Simulation summary

baddeleyite (ZrO2), Cu_Zr center, charge +1, spin 1, about C1 symmetry, nucleus: O with 3 Zr at 2.04 to 2.19 Å, 2.85 Å from the atom with the most spin
functional: r2SCAN on HSE06 geometries
remark: a lower, rearranged state exists; in a test radical the isotropic part was over 25% off the all-electron value
isotropic hyperfine parameter a for ¹⁷O: -2.94 MHz
¹⁷O dipolar hyperfine coupling T (A∥ = a_iso + 2T): -3.12 MHz

Si-Si oxidation in Si(SiH3)2(OH)-SiH3 (Si cluster model) by aqueous H2O2 + NH3, 3 further explicit waters, etchant at 1 mol/L, its parts already together, multistep oxidation
functional: ωB97M-V/SMD//B3LYP-D4
remark: this method missed its lab check; the change with temperature is unreliable
Gibbs free energy barrier at 80 °C (largest rise from the reactants or any preceding minimum): 63.6 kJ mol⁻¹
log10 of the Eyring rate constant per bond (s⁻¹) at 80 °C and 1 M preassociated etchant: 3.5

decomposition of the NO adsorbate to N and O adatoms on mixed Al/Co-terminated CoAl(110)
functional: optB88-vdW//rev-vdW-DF2
remark: not checked against measurements
ΔE_rxn (species adsorbed separately): -2.38 eV

isolated neutral Zn–Pd diatomic system, lowest electronic state found, the interaction energy over the bare nuclei's repulsion
functional: scalar-relativistic r2SCAN
remark: not checked against measurements
screening function at an interatomic distance of 2.2 Å: -0.000155

the gas-phase dissociation WF5(SH) → WF5 + SH
functional: ωB97M-V//ωB97X-D3(BJ)
remark: not checked against measurements
dissociation energy at 0 K: 2.16 eV

CaF2 (space group Fm-3m), Ti_i center
functional: DD-RSH-CAM
remark: a lower state may be missing; the guest may have taken a host atom's site; less sure for a partly filled d or f shell; the host's gap may be too wide; this method missed its lab check
E(+3/+4) - E_VBM: 5.08 eV
E_CBM - E(+3/+4): 8.27 eV
E(+2/+3) - E_VBM: 6.75 eV
E_CBM - E(+2/+3): 6.60 eV

a-InGaZnO (In:Ga:Zn = 4:2:3), In atom (neighbours O at 2.10, 2.13, 2.14, 2.28 and 2.37 Å; H at 1.91 Å; nearest metal Ga at 3.04 Å; 1.91 Å from the defect) at an O vacancy holding one H (charge -1; as H on metal; the missing O was bonded to 3 In and 1 Zn; nearest metals In at 2.2 Å, In at 2.2 Å, Zn at 2.3 Å, In at 2.3 Å and Ga at 3.2 Å)
functional: HSE06 on r2SCAN geometries
remark: such values missed their lab check, which had only other elements; a learned potential made the glass; it may ionize in a larger cell; metals trap two of the electrons, and in HSE06 such forms are almost never as stable as charge +1
C_Q (e²qQ/h) of ¹¹⁵In: 191 MHz
EFG tensor asymmetry: 0.50

surface-chlorinated rutile-type TiO2(110) with Cl areal densities of 2.6 nm⁻² (terminal) and 2.6 nm⁻² (bridging), etch step *TiCl2 + *O + HF(g) + HF(g) → *TiCl2-F + *O-H + HF(g) (HF splitting its H-F bond over TiCl2 and O, with a second HF as the proton's relay), at a site where one Ti atom starts bonded to O at 1.83, O at 1.84, O at 1.96, O at 2.01, Cl at 2.47, Cl at 2.50 Å, 1.15 nm² cell
functional: r2SCAN+rVV10
remark: not checked against measurements; a barrierless path may exist; a higher saddle may lie on the way; includes the strain of a crowded layer; sensitive to the slab's thickness; the barrier may be largely the molecule's release from another site; the saddle covers only a later part of the step
energy barrier from the adsorbed state: 1.69 eV
E_TS relative to the separated reactants: -0.28 eV

wurtzite Al0.75Sc0.25N with Gd on 4.17% of the cation sites, stress-free, one quasi-random Al34Sc12Gd2N48 cell
functional: PBEsol
remark: the same calculation in r2SCAN+rVV10 missed its lab check
electromechanical coupling coefficient k_t²: 17.2 %

CH3O adlayer on the Si-terminated IrSi(011) surface (axes b < a < c), 1.57 nm² cell
functional: rev-vdW-DF2
remark: the surface itself rearranges
electron work function at a surface coverage of 10.2 nm⁻²: 3.16 eV
adsorbate Bader charge, averaged over the adlayer, at 10.2 adsorbates/nm²: -0.77 e

reaction Ru(EtCp)2* → Ru(cyclo[C(CHCH3)CHCHCHCH])(EtCp)* + H* on Ru(0001)
functional: rev-vdW-DF2
remark: this method missed its lab check
activation energy from the adsorbed reactant: 0.39 eV
E_TS relative to the gas-phase reactant: -1.06 eV

a free-standing (11-20) film of 10 cation layers cut from wurtzite (P63mc) GaN, at +2% biaxial strain, bare
functional: PBEsol on r2SCAN+rVV10 geometries
remark: not checked against measurements
surface energy σ (mean of both faces, relative to the equally strained crystal): 1.75 J/m2
energy relative to the bulk wurtzite (P63mc) phase without strain: 347.6 meV per cation
energy of the equally strained crystal that it was cut from relative to the bulk wurtzite (P63mc) phase without strain: 23.1 meV per cation
absolute electrostatic potential energy difference between the vacuum regions on either side of the slab: 0.00 eV

normal-density amorphous SiO2 generated by bond switching, one Ne atom, at one cell's lowest site, centred 3.1 Å from the nearest atom of the undisturbed glass, closest contact Ne to O 3.10 Å
functional: PBE0-D3(BJ) on r2SCAN+rVV10 geometries
remark: not checked against measurements; the glass is a bond-switching model
E_sol (vs. free gas, < 0 if bound): -0.10 eV

LaRh2Ge2 (space group I4/mmm), r2SCAN structure
functional: LAK + Boltzmann transport with a constant mean free path
remark: the same calculation in r2SCAN missed its lab check; so anisotropic that a polycrystal's value can lie far from the mean
effective carrier density derived from the magnitude of the averaged Hall coefficient at 295 K: 10.6 ×10²² cm⁻³
295 K Hall mobility per nm of MFP: 0.350 cm2/V·s

monoclinic HfO2, Au_i center, charge +2, spin 1/2, about Ci symmetry, nucleus: O with 3 Hf at 2.02 to 2.12 Å, 4.69 Å from the atom with the most spin, mean of 2 alike
functional: HSE06
remark: this charge is never the stable one
smallest-magnitude principal value of the ¹⁷O hyperfine tensor: -0.70 MHz
principal component of A(¹⁷O) with the second-largest magnitude: -0.80 MHz
oxygen-17 hyperfine interaction tensor eigenvalue farthest from zero: -3.39 MHz
core-polarization contribution to the ¹⁷O isotropic hyperfine coupling constant: 0.66 MHz

InGaZnO4 (space group P2/m), Al_Ga–O_i complex, Ga and Zn ordered in rows, charge +2, atom: Al with 5 O at 1.77 to 1.99 Å, part of the defect
functional: HSE06 ΔSCF on r2SCAN geometries
remark: such values missed their lab check, which had only other elements
Al 2p BE shift referenced to the aluminum-on-gallium defect with charge 0: 1.21 eV

intermediate in the aqueous oxidation of the Si-Ge bond of Si(OSiH3)(GeH3)2-GeH3 (a cluster model of SiGe under its native oxide) by HO2⁻, 3 further explicit waters, etchant at 1 mol/L, multistep oxidation; at this point: adduct
functional: B3LYP-D4/C-PCM
Si–Ge distance to the leaving group: 2.406 Å

gas-phase reaction MoCp(allyl)(CO)2 + H2 → MoCpH(CO)2 + propene
functional: ωB97M-V//PBE0-D3(BJ)
remark: not checked against measurements; oxidative addition wasn't searched
ΔH^‡ at 298 K for one step, referenced to isolated reactants: 214.1 kJ mol⁻¹
Gibbs free energy of activation at 298 K and 1 bar (one step, relative to separated reactants): 246 kJ mol⁻¹
Gibbs free energy of activation at 500 K and 1 bar (one step, relative to separated reactants): 269 kJ mol⁻¹
Gibbs free energy of activation at 700 K and 1 bar (one step, relative to separated reactants): 293 kJ mol⁻¹

Al(111) with 3.6 Br/nm² on the terrace, etch step *AlBr2 + *Br → AlBr3(g) (the Al is an adatom, and takes Br from the terrace), 1.10 nm² cell
functional: r2SCAN+rVV10
remark: not checked against measurements
reaction energy to the separated products: 1.07 eV
reaction energy to the adsorbed products, before desorption: -0.34 eV
reaction energy of the product desorption step: 1.41 eV

gaseous AlCl2(OH), name: dichloro(hydroxo)aluminium
functional: r2SCAN-D4//ωB97X-D3(BJ)
remark: not checked against measurements
vertical ionization potential: 11.18 eV
adiabatic ionization energy (AIE): 10.94 eV
adiabatic electron affinity: 1.03 eV
VDE of the anion: 2.30 eV

the gas-phase dissociative ionization e⁻ + Si(CF3)Cl → Si(CF3) + Cl⁺ + 2 e⁻
functional: B2GP-PLYP-D3(BJ)//ωB97X-D3(BJ)
remark: not checked against measurements
0 K thermochemical limit for the reaction: 17.30 eV

gaseous Ga(C5Me5)Me, name: methyl(pentamethylcyclopentadienyl)gallium
functional: r2SCAN-D4//ωB97X-D3(BJ)
remark: not checked against measurements
vertical ionization potential: 5.89 eV
adiabatic ionization energy (AIE): 4.95 eV
vertical electron affinity: 0.49 eV
EA (adiabatic, to the rearranged anion): 1.32 eV
anion vertical detachment energy (after anion rearrangement): 2.03 eV

Cu (111), bare, reaction SiH3(nBu) → SiH2(nBu)* + H* (SiH3(nBu) = butylsilane), 0.88 nm² cell
functional: RPBE//r2SCAN+rVV10
remark: not checked against measurements
reaction energy before product desorption, relative to the separated reactants, with the surface annealed: 0.28 eV

bare CoSi2(111) slab whose topmost trilayer is Si–Co–Si, surface Si atom (bonded to 4 Co and 3 Si, and to W of the adsorbate; 1.6 Å below the adsorbate-free surface's top heavy atom) beside reacted WCl5 (split into Cl2W (on Co and Si), 2 × Cl (on Si) and Cl (on Co and Si)), coverage 0.91 per nm²
functional: r2SCAN+rVV10
remark: other products may be lower
length of the shortest silicon–cobalt bond: 2.18 Å
largest bonded Si–Co distance: 2.32 Å
shortest Si–Si bond length: 2.56 Å
longest Si–Si bond length: 2.58 Å
d(Si–W_ads): 2.59 Å